Computed values

According to r2SCAN meta-GGA, Sc3Cu4Si4 [Immm] has an enthalpy of formation of -0.7 eV atom⁻¹. According to r2SCAN meta-GGA, intermetallic La2NiLiSn4 [Amm2] has an enthalpy of formation of -0.7 eV atom⁻¹. According to DFT-LDA, HgSiCl6 [R-3] (remark: doubtful: it includes the strain energy of another functional's geometry) has an enthalpy of formation of -1.1 eV atom⁻¹. According to DFT (PBEsol), Hf4Cr3C2N5 [R3m] has an enthalpy of formation of -1.1 eV atom⁻¹. According to HSE06 hybrid DFT, Na4GaI5 [C2/m] has an enthalpy of formation of -1.3 eV atom⁻¹. At the r2SCAN meta-GGA level, Ge2Zn2S3Te [Cm] (remark: doubtful: it includes the strain energy of another functional's geometry) shows an enthalpy of formation of -0.3 eV atom⁻¹. According to vdW-DF, intermetallic TaCoIr [P6_3/mmc] (remark: doubtful: it includes the strain energy of another functional's geometry) has an enthalpy of formation of -0.5 eV atom⁻¹. At the r2SCAN meta-GGA level, Ti4AlC2O [P-6m2] shows an enthalpy of formation of -1.4 eV atom⁻¹. At the HSE06 hybrid DFT level, the scandium indium oxide Sc3InO [Pm-3m] shows an enthalpy of formation of -1.5 eV atom⁻¹. According to r2SCAN meta-GGA, NaAgH2S2 [Pm] has an enthalpy of formation of -0.5 eV atom⁻¹. At the r2SCAN meta-GGA level, intermetallic Gd2NiZn3 [Pmm2] shows an enthalpy of formation of -0.4 eV atom⁻¹. At the r2SCAN meta-GGA level, the sodium barium tantalum oxide NaBa4Ta3O12 [Im-3m] shows an enthalpy of formation of -3.2 eV atom⁻¹. According to DFT (PBEsol), Pb3GeSn2 [P3m1] has an enthalpy of formation of 0.2 eV atom⁻¹. At the RPA@r²SCAN level, YPd2In3 [P6/mmm] shows an enthalpy of formation of -0.6 eV atom⁻¹. According to SCAN+rVV10, Sc4SnSb2Se [I-42m] (remark: doubtful: it includes the strain energy of another functional's geometry) has an enthalpy of formation of -0.6 eV atom⁻¹. At the r2SCAN meta-GGA level, InBiSb2S3Te3 [Cm] (ordered Cm structure with 67% unlike-atom pairs) (remark: doubtful: it includes the strain energy of another functional's geometry) shows an enthalpy of formation of -0.3 eV atom⁻¹.